LiNbIrGa (F-43m)
functional: PBEsol
lowest optical phonon at the zone centre (negative if imaginary): 186.3 cm⁻¹

SnZrBr6 (No. 12)
functional: vdW-DF
lowest optical phonon at the zone centre (negative if imaginary): 14.11 cm⁻¹

Zr2Ir3CuSi4 (No. 115)
functional: PBEsol
lowest optical phonon at the zone centre (negative if imaginary): 69.85 cm⁻¹

MgZn3Po4 (P-43m)
functional: PBEsol
lowest optical phonon at the zone centre (negative if imaginary): 33.28 cm⁻¹

TaCr2Ga (P4/mmm)
functional: PET-OMat-S (machine-learned potential)
lowest optical phonon at the zone centre (negative if imaginary): 142.9 cm⁻¹

ZrTaCoSi2 (No. 119)
functional: SevenNet-l3i5 (machine-learned potential)
lowest optical phonon at the zone centre (negative if imaginary): 94.32 cm⁻¹

TiAg2Al (Fm-3m)
functional: HISS
lowest optical phonon at the zone centre (negative if imaginary): 118.0 cm⁻¹

ZnInPSe (No. 160)
functional: MACE-MPA-0+D3(BJ) (machine-learned potential)
lowest optical phonon at the zone centre (negative if imaginary): 47.83 cm⁻¹

Mo3Pt2NiSi3 (P3m1)
functional: PET-OMat-S (machine-learned potential)
lowest optical phonon at the zone centre (negative if imaginary): 51.97 cm⁻¹

W4RuRhAl6 (No. 164)
functional: PET-OMat-S (machine-learned potential)
lowest optical phonon at the zone centre (negative if imaginary): 100.4 cm⁻¹

RbNa2Bi (No. 59)
functional: PBEsol
lowest optical phonon at the zone centre (negative if imaginary): 39.12 cm⁻¹

C4H7BrINS2 (No. 9), at 12 GPa
functional: r2SCAN+D3(BJ)
lowest optical phonon at the zone centre (negative if imaginary): 48.66 cm⁻¹

C15H10O2 (No. 2), at 2 GPa
functional: rVV10
remark: doubtful: the cell isn't fully relaxed
lowest optical phonon at the zone centre (negative if imaginary): 40.69 cm⁻¹

TaW2Ti4Cr2 (No. 12)
functional: PBEsol
lowest optical phonon at the zone centre (negative if imaginary): 113.1 cm⁻¹

In2GeS5 (No. 1)
functional: PET-MAD-S 1.6 (machine-learned potential)
lowest optical phonon at the zone centre (negative if imaginary): 43.33 cm⁻¹

LuTi3N4 (P63/mmc)
functional: HSE12s
lowest optical phonon at the zone centre (negative if imaginary): 70.90 cm⁻¹